Compound  Space group  System  Functional  Remark  Result
atomic I adsorbed on Ru/Si-terminated CsCl-type RuSi(110) precovered with 5.1 I per nm²  -  0.97 nm² cell  r2SCAN+rVV10//rev-vdW-DF2  the same calculation in rev-vdW-DF2 missed its lab check on clean surfaces  ΔE_ads (negative for stable adsorption) -1.94 eV; adsorption energy difference from the bare surface (positive if weaker) 0.85 eV
surface-fluorinated (-111)-oriented monoclinic HfO₂ (fluorine areal density 18.3 nm⁻²)  -  C atom (bonded to 3 H and N; one of 6 alike) of intact adsorbed SiH(NMe2)3, coverage 0.76 per nm²  r2SCAN ΔSCF on r2SCAN+rVV10 geometries  not checked against measurements; the surface is metastable, as it has a lower form; a bond of the surface opens  C 1s core-level shift (CLS) referenced to C with 3 H and one N as bonded neighbors in the free tris(dimethylamino)silane (3DMAS) molecule 1.95 eV; initial-state contribution to the C 1s core-level shift relative to C bonded to 3 H and N in gas-phase SiH(NMe2)3 2.88 eV; final-state effect in the C 1s core-level binding energy shift with respect to C coordinated to 3 H and N in gas-phase 3DMAS -0.93 eV
Y/h-BN free-standing monolayer with a pentagon-heptagon grain boundary, tilt angle 21.8°, homoelemental N-N bonds (one Y atom)  -  -  HSE06+rVV10 on r2SCAN+rVV10 geometries  not checked against measurements; the highest hop lies on one face, not in the crossing  penetration barrier through the sheet from the most stable site 3.15 eV
single interstitial Ga atom in a-Ru₇₀Ta₃₀  -  relaxed from the largest voids, mean over sites  r2SCAN meta-GGA  a learned potential made the glass  Bader charge of Ga at its equilibrium site 0.06 e; volume of the Bader basin of Ga at its resting site 12.6 Å³; Ga magmom, relaxed site 0 Bohr magnetons; nearest-neighbor distance of Ga in the relaxed structure 2.47 Å
a-Ga-Zn-O (cation ratio Ga:Zn = 5:1)  -  O atom (neighbours Ga at 1.94 Å (which has 4 O), Ga at 1.97 Å (5 O), Ga at 2.07 Å (5 O); 2.23 Å from the defect) at an O vacancy holding one H (charge +1; as H on metal; the missing O was bonded to 3 Ga; nearest metals Ga at 1.8 Å, Ga at 1.8 Å, Ga at 2.0 Å, Zn at 2.9 Å and Ga at 3.0 Å)  HSE06 ΔSCF on r2SCAN geometries  not checked against measurements; a learned potential made the glass; without the cell's charged background, about 0.2 eV higher per unit of positive charge  O 1s core-level shift (CLS) from the mean O binding energy in the pristine film -0.15 eV
amorphous-phase ZrSiO₄  -  one H2 molecule, at one cell's bottleneck, in a ring of 3 Zr, 3 Si and 6 O atoms, centred 1.27 Å from the nearest atom of the undisturbed glass, closest contact H to O 1.94 Å  r2SCAN+rVV10  not checked against measurements; a learned potential made the glass; bonds of the glass change  permeation barrier (highest point on the lowest-barrier path through the glass, relative to the free gas) 1.35 eV; migration energy E_m (deepest site to the peak of the lowest-barrier path across the glass) 1.41 eV; ZPE correction to the activation energy of permeation 0.14 eV
wurtzite AlN  -  Mg–Zn complex (Mg(Al)–Zn(Al)), charge 0, spin 1, about Cs symmetry, nucleus: Zn with 4 N at 1.93 to 2.13 Å, part of the defect, 2.06 Å from the atom with the most spin  r2SCAN on HSE06 geometries  -  eQV_zz/h (⁶⁷Zn) -36.5 MHz; spin density integrated over the atom's Voronoi cell 0.112 electrons
ordered Ga₀.₇₅Al₀.₂₅P  P-43m  interstitial Pt atom, an ordered alloy  r2SCAN with HSE06 band edges  a lower state may be missing; such peaks were too low in GaN  vertical emission energy for radiative electron capture by the +1 state 1.51 eV
gaseous AgC6H14PSSe, the monomer of Ag4(C6H14PSSe)4 (C6H14PSSe has SMILES CC(C)P(=S)([Se-])C(C)C)  -  from the crystal with space group P21/c, 4 formula units per primitive cell, an ordered model of a disordered crystal  rev-vdW-DF2  -  molecular dipole moment 1.27 D
zinc blende BP  -  K substitutional on B  DD-RSH-CAM  -  nearest-neighbour distance d_NN of K (neighbour: P), charge +1 2.37 Å; K off-site displacement, q = +1 0.88 Å; nearest-neighbour distance d_NN of K (neighbour: P), charge 0 2.36 Å; K off-site displacement, q = 0 0.91 Å
cleavage of HCOOH* into COOH* and H* on the (10-15) face of ruthenium predosed with 1.2 chd per square nanometre  -  1.69 nm² cell, chd: 1,3-cyclohexadiene  optB88-vdW//rev-vdW-DF2  the same calculation in rev-vdW-DF2 missed its lab check on clean surfaces' barriers; any barrier to entering the layer is left out; the saddle is mainly another motion than the bond's breaking  transition-state energy relative to the gas-phase reactant -0.97 eV
amorphous Ga-Zn oxide (Ga:Zn = 1:5)  -  O atom (bonded to 1 Ga and 2 Zn; 3.53 Å from the defect) at an O vacancy with one H 2.5 Å away (charge -1; as H on metal; the missing O was bonded to 1 Ga and 3 Zn; the metals nearest to the vacant site are Ga at 1.6 Å, Zn at 1.6 Å, Zn at 1.7 Å, Zn at 2.5 Å and Ga at 3.2 Å)  r2SCAN meta-GGA  not checked against measurements; a learned potential made the glass; metals trap two of the electrons, and in HSE06 such forms are almost never as stable as charge +1; without the cell's charged background, about 0.2 eV higher per unit of positive charge; with the core hole its sign may differ  initial-state O 1s core-level binding energy shift relative to the O average in the defect-free film -0.43 eV; change in the atom's initial-state O 1s binding energy on introducing the defect -0.35 eV
regular Ga–O bond near the a-SiO₂/β-Ga₂O₃(-201) interface  -  0.0 Å into the β-Ga2O3 from interface 1, total charge 0, reaction: Ga-O + HF → Ga-F + H-O  RPBE  one path at one site in one model; a route with other bond changes is lower; may include a change elsewhere in the stack; not checked against measurements  E_TS relative to neutral site + HF(g) 1.62 eV
amorphous In-Ga-Zn-O (In:Ga:Zn = 1:4:1)  -  O atom (bonded to 1 In and 2 Ga; 3.09 Å from the defect) at an O vacancy (charge +2; the missing O was bonded to 3 Ga; nearest metals Ga at 1.6 Å, Ga at 2.3 Å, Ga at 3.0 Å, Ga at 3.2 Å and Ga at 3.3 Å)  r2SCAN meta-GGA  such values missed their lab check; a learned potential made the glass; includes a lasting rearrangement of the glass  ¹⁷O quadrupolar coupling constant C_Q 3.68 MHz; quadrupolar asymmetry parameter η_Q 0.68
cubic BN (F-43m) with Be on 3.12% of the B sites (2.7×10²¹ cm⁻³)  -  periodic array of neutral dopants, at the undoped r2SCAN lattice, no spin-orbit coupling  HSE06 on r2SCAN geometries  this method missed its lab check  calculated change in the gap between the host-like VBM and CBM on doping -0.106 eV
bare molybdenum (110) substrate  -  band of the antisymmetric C-H stretch of CH2 bonded to C and S (mixed with the antisymmetric C-H stretch of CH3 bonded to C; one mode per cell) at the reacting site after the step EtSH → SEt* + H* (EtSH dissociates at a bond to H), 1.1 nm² cell  rev-vdW-DF2  not checked against measurements; the product may have lower forms  I_IR per cell (E ⊥ surface) 0.2 km/mol
interstitial H near the interface of SiO₂ on Si₀.₅Ge₀.₅(001) strained to Si  -  4.0 Å into the Si0.5Ge0.5 from interface 2, bonded to 2 Si at charge +1, bonded to 1 Si at charge -1  r2SCAN meta-GGA  one site in one model; a metastable level in HSE06; its depth differs with its charge; the same calculation in HSE06 missed its lab check  ε(+1/0) − E_VBM, Si₀.₅Ge₀.₅ 0.33 eV
Sn_Zn near the a-Al₂O₃/a-InGaZn₄O₇ interface  -  0.3 Å into the amorphous Al2O3 from interface 2, at a site bonded to 3 O  HSE06 hybrid DFT  one site in one model; this method missed its lab check; includes rebonding  1D configuration coordinate offset ΔQ, charge states +2/0 11.9 amu^½ Å
Al(CH3)3 adsorbed on Al-terminated θ-CuAl2(001) precovered with 1.1 iPr-amd per nm²  -  1.83 nm² cell, iPr-amd: N,N'-diisopropylacetamidinate  rev-vdW-DF2  -  shortest bond between an Al atom of the adsorbate and an Al atom of the surface 2.70 Å; shortest interfacial C–Al bond, adsorbate C to surface Al 2.27 Å; maximum Al-C bond length within the adsorbate 2.15 Å
amorphous Al₂O₃ surface with OH at an areal density of 7.2 nm⁻²  -  Hf atom (bonded to 4 O, and to 3 O of the surface) of intact adsorbed Hf(OiPr)4, coverage 0.45 per nm²  r2SCAN on r2SCAN+rVV10 geometries  one small patch, and a learned potential made the glass; the surface is metastable, as it has a lower form  Q_Bader of Hf (ground state) 2.64 e; net Bader charge of the core-ionized hafnium atom, core-hole charge included 2.77 e; adsorbate Bader electron gain in the core-hole state (overstates charge transfer) 0.19
Cl-terminated Si₀.₅Ge₀.₅(100)-(2×1) (one Cl per dimer atom)  -  one impact of a neutral 50 eV Ar atom, incident along the normal, on a line that passes 1.58 Å from Cl 1.9 Å above the top and 1.82 Å from Si 2.5 Å below the top, slab at 0 K, depths below the host's highest atom, negative above it  r2SCAN molecular dynamics  the slab is thin for this impact; one trajectory, not a mean  projectile depth in the 27.4 fs snapshot -1.34 Å; projectile depth in the 32.1 fs snapshot -0.70 Å; projectile depth in the 61.1 fs snapshot 2.83 Å; projectile depth in the 168.6 fs snapshot 2.62 Å; projectile depth in the 336.6 fs snapshot 5.53 Å; projectile depth in the 543.6 fs snapshot 4.52 Å
ligand-exchange pathway from WO(CH₃)Cl₃ + Al(CH₃)₃ to WO(CH₃)₂Cl₂ + Al(CH₃)₂Cl in the gas phase  -  -  ωB97M-V//ωB97X-D3(BJ)  not checked against measurements; DFT didn't confirm the whole path  TS enthalpy at 298 K relative to separated reactants (singlet pathway, step 2 of 2) -32.2 kJ mol⁻¹
α-AlF₃(01-12) at its sixfold-coordinated site  -  reaction Al* + NMe3(g) → Al(NMe3)* at a top Al atom (originally bonded to 6 F), 1.92 nm² cell  r2SCAN+rVV10  not checked against measurements; a state may be metastable  reaction energy of the ligand's uptake -1.72 eV
amorphous In-Ga-Zn oxide (In:Ga:Zn = 2:1:2)  -  O atom (bonded to 1 In and 3 Zn; 3.81 Å from the defect) at two interstitial H from a split H2 (charge 0; as one H on metal and a hydroxyl; the metals nearest to either H are In at 1.9 Å, Zn at 2.4 Å, Zn at 2.4 Å, Zn at 2.5 Å and Zn at 2.5 Å)  HSE06 on r2SCAN geometries  such values missed their lab check; a learned potential made the glass  ¹⁷O quadrupolar coupling constant C_Q 1.19 MHz